*CH3CH2I → *C2H5 + *I on PF3*-precovered Rh(111), 3.0 PF3* nm⁻², in-plane cell area 1.01 nm² by harmonic transition-state theory on RPBE//rev-vdW-DF2 → log10 of the forward rate constant in s⁻¹ (200 °C) 3.8, log10 of the forward rate constant in s⁻¹ (300 °C) 5.4, log10 of the forward rate constant in s⁻¹ (400 °C) 6.4, log10 of the backward rate constant in s⁻¹ (300 °C, per site at unit coverages) -3.9
reaction Ru(CH2CHCH2)2(cod)* → Ru(CH2CHCH2)2* + cod* on Ru(0001) precovered with 7.5 CO per nm², 1.59 nm² cell, cod: 1,5-cyclooctadiene by harmonic transition-state theory on r²SCAN+rVV10//rev-vdW-DF2 (remark: the same calculation in rev-vdW-DF2 missed its lab check on clean surfaces' barriers; only an estimate, as no saddle converged; may be too fast, as any rise to the separated fragments isn't counted) → log10 of the forward rate constant in s⁻¹ (200 °C) -10.3, log10 of the forward rate constant in s⁻¹ (300 °C) -6.0, log10 of the forward rate constant in s⁻¹ (400 °C) -3.0, log10 of the reaction probability per collision from the gas (300 °C, if the layer doesn't block it) -5.2